vacancy-ordered double perovskite rubidium hexabromopalladate by an optimally tuned hybrid (PBE-based) => optimally tuned α_SR 36.7 %, spread Ω of the Wannier function used in the optimal tuning 3.24 Å²
ScLuSrO4 [Cmc21] by an optimally tuned hybrid (PBE-based) => optimally tuned α_SR 26.6 %, spread Ω of the Wannier function used in the optimal tuning 1.24 Å²
Ca4LaSbTe4 [I4/m] by an optimally tuned hybrid (PBE-based) => optimally tuned α_SR 28.7 %, spread Ω of the Wannier function used in the optimal tuning 4.75 Å²
AgKF2 [I41/amd] by an optimally tuned hybrid (PBE-based) => optimally tuned α_SR 46.8 %, spread Ω of the Wannier function used in the optimal tuning 2.23 Å²
SrSiTeO6 [P312] by an optimally tuned hybrid (PBE-based) => optimally tuned α_SR 28.9 %, spread Ω of the Wannier function used in the optimal tuning 0.92 Å²
HfO2 [Pca21] by an optimally tuned hybrid (PBE-based) => optimally tuned α_SR 26.1 %, spread Ω of the Wannier function used in the optimal tuning 1.06 Å²
Bi3O4I [P4/mmm] by an optimally tuned hybrid (PBE-based) => optimally tuned α_SR 36.1 %, spread Ω of the Wannier function used in the optimal tuning 2.80 Å²
ordered Rb0.5K0.5O [Imm2] by an optimally tuned hybrid (PBE-based) => optimally tuned α_SR 37.0 %, spread Ω of the Wannier function used in the optimal tuning 1.78 Å²
thortveitite-type indium disilicate by an optimally tuned hybrid (PBE-based) => optimally tuned α_SR 30.6 %, spread Ω of the Wannier function used in the optimal tuning 0.91 Å²
cubic barium fluoride [Fm-3m] by an optimally tuned hybrid (PBE-based) => optimally tuned α_SR 42.2 %, spread Ω of the Wannier function used in the optimal tuning 0.98 Å²
alpha-stannous pyrophosphate [P21/c] by an optimally tuned hybrid (PBE-based) => optimally tuned α_SR 48.1 %, spread Ω of the Wannier function used in the optimal tuning 1.87 Å²
elpasolite ScNaCs2F6 [Fm-3m] by an optimally tuned hybrid (PBE-based) => optimally tuned α_SR 42.6 %, spread Ω of the Wannier function used in the optimal tuning 1.15 Å²